DFT results

Ba4Pt3Zn (Pmm2, No. 25) by r2SCAN (remark: metallic, and in good metals electrons carry most of the heat) → bulk over shear modulus 2.47, longitudinal sound speed 2.62 km/s, transverse sound speed 1.34 km/s, mean sound speed 1.50 km/s, Debye temperature 142 K, minimum lattice thermal conductivity 0.30 W/(m K)
La4IrGe3 (Pmm2) by r2SCAN → net spin moment (with spin-orbit coupling) 0.72 μB per formula unit